First-principles data

r2SCAN ΔSCF on r2SCAN+rVV10 geometries gives a Hf atom (in a molecule with no bond to the surface; bonded to 3 N and 5 C) of intact adsorbed HfCp(NMe2)3 on H/Ru(0001) (1 ML, fcc hollow) (θ = 0.99 nm⁻²) (remark: its lab check passed, but had no case like this; its calibration, in a metal, may not carry over; at best metastable, as a reacted form is lower; a charge-transfer final state, so the main line may lie higher; less sure for a transition metal in a compound) a core-level Hf 4f7/2 binding energy (from the Fermi level, calibrated to one measured line) of 15.16 eV.

rev-vdW-DF2 predicts that the reaction Si3H8* → SiH3SiH2SiH2* + H* on Co/Si-terminated CoSi(100) precovered with 13.7 Si per nm² (1.17 nm² cell) has a Si-H distance in the transition state (breaking bond) of 1.73 Å, a magnitude of the transition state's imaginary frequency (rigid slab) of 219 cm-1, a net Bader charge on the adsorbate in the transition state of -0.30 e and a zero-point correction to the forward barrier of -0.08 eV.